Task: estimate the DFT-PBEsol result for In6P5As (Cm) (uniaxial strain ε = -2% along [001]).
Answer: d_max from As to its first coordination shell 2.609 Å and average transverse strain 0.579 %

Task: estimate the DFT-PBE result for OsRuAs4 (P2/m) (+0.75% uniaxial strain along [001]).
Answer: d_max from As to its first coordination shell 2.526 Å and average transverse strain -0.132 %

Task: estimate the DFT-PBE result for In4Ga4P5As3 (Cm) (uniaxial strain ε = -0.8% along [010]).
Answer: d_max from As to its first coordination shell 2.633 Å and average transverse strain 0.191 %

Task: estimate the DFT-PBE result for InGa3As4 (Cm) (+1.6% biaxial strain parallel to (100)).
Answer: d_max from As to its first coordination shell 2.657 Å and out-of-plane strain normal to (100) -0.645 %

Task: estimate the DFT-r2SCAN result for Cu6SbAsSe8 (Amm2).
Answer: d_max from As to its first coordination shell 2.484 Å

Q: What does DFT-PBE give for In2Ga3P3As2 (Cm) (-2.25% biaxial strain in the (100) plane)?
A: The d_max from As to its first coordination shell is 2.659 Å and the out-of-plane strain normal to (100) is 1.437 %.

Task: estimate the rev-vdW-DF2 result for Sn2AsI (Pmc21) (uniaxial strain ε = -1.6% along [001]).
Answer: d_max from As to its first coordination shell 2.788 Å and average transverse strain 0.321 %

Task: estimate the DFT-PBEsol result for ThCr2Si2-type BaPd2As2 (remark: doubtful).
Answer: d_max from As to its first coordination shell 2.726 Å

Q: What does DFT-PBEsol give for InAlPAs (Pmm2) (uniaxial strain ε = +1% along [100])?
A: The d_max from As to its first coordination shell is 2.606 Å and the average transverse strain is -0.280 %.

Task: estimate the DFT-r2SCAN result for PtCuAsS2 (Cmc21) (uniaxial strain ε = +2.4% along [010]).
Answer: d_max from As to its first coordination shell 2.461 Å and average transverse strain -0.729 %

Q: What does DFT-PBE give for TaNbAsP (Imm2) (-1% biaxial strain parallel to (001))?
A: The d_max from As to its first coordination shell is 2.624 Å and the out-of-plane strain normal to (001) is 0.994 %.

Q: What does DFT-PBE give for Ga2AsSb (Pmc21) (uniaxial strain ε = +1% along [100])?
A: The d_max from As to its first coordination shell is 2.541 Å and the average transverse strain is -0.219 %.

Task: estimate the DFT-PBEsol result for arsenic(V) oxide (Fdd2) (+2.4% biaxial strain parallel to (100)).
Answer: d_max from As to its first coordination shell 1.782 Å and out-of-plane strain normal to (100) -1.789 %

Q: What does DFT-r2SCAN give for TaNbAs2 (Imm2) (+2.4% biaxial strain parallel to (100))?
A: The d_max from As to its first coordination shell is 2.654 Å and the out-of-plane strain normal to (100) is -2.013 %.

Q: What does PBE+D3(BJ) give for AlB5As6 (Amm2)?
A: The d_max from As to its first coordination shell is 2.037 Å.

Q: What does DFT-PBEsol give for LaFe2AsN (Cmcm) (-1% biaxial strain in the (100) plane)?
A: The d_max from As to its first coordination shell is 2.435 Å and the out-of-plane strain normal to (100) is 0.869 %.